DFT results

PbPd2Tm2 [P4/mbm, tetragonal] by DFT-r2SCAN → average Bader volume of Tm 15.5 Å3, average Bader volume of Pd 23.4 Å3, average Bader volume of Pb 29.3 Å3
F6GdLiRb2 [Fm-3m, cubic] by DFT-r2SCAN → average Bader volume of Rb 24.0 Å3, average Bader volume of Li 3.2 Å3, average Bader volume of Gd 14.1 Å3, average Bader volume of F 15.6 Å3
AgAuF5 [C2/c, monoclinic] by r2SCAN+rVV10 → average Bader volume of Ag 15.2 Å3, average Bader volume of Au 17.1 Å3, average Bader volume of F 12.1 Å3
Mg2O7V2 [P-1, triclinic] by DFT-r2SCAN → average Bader volume of Mg 4.8 Å3, average Bader volume of V 7.1 Å3, average Bader volume of O 15.5 Å3
Al4CoCuY2 [Amm2, orthorhombic] by DFT-r2SCAN → average Bader volume of Y 16.2 Å3, average Bader volume of Co 28.1 Å3, average Bader volume of Cu 25.8 Å3, average Bader volume of Al 14.3 Å3
ClGdTe [P4/nmm, tetragonal] by r2SCAN+rVV10 → average Bader volume of Gd 17.4 Å3, average Bader volume of Te 37.3 Å3, average Bader volume of Cl 22.3 Å3
AlGa7La2 [P-4m2, tetragonal] by DFT-r2SCAN → average Bader volume of La 23.5 Å3, average Bader volume of Ga 20.5 Å3, average Bader volume of Al 13.4 Å3
MgRh2B [Pmma] by DFT-r2SCAN → average Bader volume of Mg 5.6 Å3, average Bader volume of Rh 19.5 Å3, average Bader volume of B 7.2 Å3
Rh4SnZr3 [Pm, monoclinic] by DFT-r2SCAN → average Bader volume of Zr 13.7 Å3, average Bader volume of Rh 20.7 Å3, average Bader volume of Sn 18.9 Å3
KCaP3O9 [P-6c2] by DFT-r2SCAN → average Bader volume of K 21.0 Å3, average Bader volume of Ca 11.9 Å3, average Bader volume of P 2.9 Å3, average Bader volume of O 17.9 Å3
Cd2Cl6CsIn [Cmcm, orthorhombic] by r2SCAN+rVV10 → average Bader volume of Cs 33.0 Å3, average Bader volume of Cd 16.9 Å3, average Bader volume of In 28.0 Å3, average Bader volume of Cl 29.2 Å3
Y3PdSi3 [C2/m] by DFT-r2SCAN → average Bader volume of Y 16.2 Å3, average Bader volume of Pd 21.7 Å3, average Bader volume of Si 24.3 Å3
Br6CsRb2Y [P2_1/c, monoclinic] by r2SCAN+rVV10 → average Bader volume of Cs 39.5 Å3, average Bader volume of Rb 29.6 Å3, average Bader volume of Y 14.7 Å3, average Bader volume of Br 44.3 Å3
orthorhombic Ba2SiO4 [Pnma] by DFT-r2SCAN → average Bader volume of Ba 23.2 Å3, average Bader volume of Si 2.8 Å3, average Bader volume of O 15.7 Å3
BaP2Pt3 [C2/m, monoclinic] by DFT-r2SCAN → average Bader volume of Ba 24.5 Å3, average Bader volume of Pt 22.7 Å3, average Bader volume of P 14.5 Å3
zircon-type AsLuO4 by DFT-r2SCAN → average Bader volume of Lu 11.3 Å3, average Bader volume of As 7.6 Å3, average Bader volume of O 14.1 Å3